Calculations on AlCr3O6 (P2) with r2SCAN+U yield a density of 4.92 g/cm3 and a decomposition energy ΔEd (compound minus competing phases) of 13 meV atom⁻¹.

Calculations on GeRb₂Te₄Zn (C2) with DFT (r2SCAN) yield a density of 4.38 g/cm3 and an atomization energy per atom of 2.71 eV per atom.

Calculations on CsRhSn4 (I4/mcm) with DFT (r2SCAN) yield a density of 6.10 g/cm3, an atomization energy per atom of 3.50 eV per atom and an electronic density of states at the Fermi level N(EF) of 0.19 per eV per atom.

Calculations on Ca3Ir4Ge4 (I-43m) with DFT (r2SCAN) yield a density of 8.99 g/cm3, a decomposition energy ΔEd (compound minus competing phases) of -15 meV atom⁻¹, an atomization energy per atom of 5.32 eV per atom and an electronic density of states at the Fermi level N(EF) of 0.59 per eV per atom.

Calculations on Ba₄LaSbTe₄ (R3m) with r2SCAN+rVV10 yield a density of 5.30 g/cm3, a decomposition energy ΔEd (compound minus competing phases) of 41 meV atom⁻¹ and an atomization energy per atom of 4.55 eV per atom.

Calculations on Li₂NiSi (F-43m) with DFT (r2SCAN) yield a density of 3.67 g/cm3, a decomposition energy ΔEd (compound minus competing phases) of 37 meV atom⁻¹, an atomization energy per atom of 3.46 eV per atom and an electronic density of states at the Fermi level N(EF) of 0.40 per eV per atom.

Calculations on Cs2BiBS4 (C2/m) with DFT (r2SCAN) yield a density of 4.23 g/cm3, a decomposition energy ΔEd (compound minus competing phases) of 20 meV atom⁻¹ and an atomization energy per atom of 3.66 eV per atom.

Calculations on BaF₇KPt (P1) with DFT (r2SCAN) yield a density of 5.00 g/cm3, a decomposition energy ΔEd (compound minus competing phases) of 81 meV atom⁻¹ and an atomization energy per atom of 4.16 eV per atom.

Calculations on ErRh2In (Fm-3m) with DFT-PBE yield a density of 11.23 g/cm3, a decomposition energy ΔEd (compound minus competing phases) of -106 meV atom⁻¹ and an electronic density of states at the Fermi level N(EF) of 0.32 per eV per atom.

With r2SCAN+U, we obtain for Mg₂Mn₅O₁₂ (P2/m) a density of 4.10 g/cm3 and a decomposition energy ΔEd (compound minus competing phases) of 63 meV atom⁻¹.

Calculations on Na2CdS2 (P-1) with DFT (r2SCAN) yield a density of 3.18 g/cm3 and an atomization energy per atom of 2.83 eV per atom.

With r2SCAN+U, we obtain for Co₂MnNi₃O₈ (R-3m) a density of 5.65 g/cm3, a decomposition energy ΔEd (compound minus competing phases) of 22 meV atom⁻¹ and an electronic density of states at the Fermi level N(EF) of 0.36 per eV per atom.